Simulation summary

compound & symmetry & system & functional & result \\
\hline
ordered YMg₁.₅Cd₂.₅ & No. 38 & - & vdW-DF-C09 & density of states within about 0.2 eV of the Fermi level 0.540 states/eV per atom \\
tantalum(IV) sulfide & - & 2D slab & DFT (r2SCAN) & work function 6.07 eV \\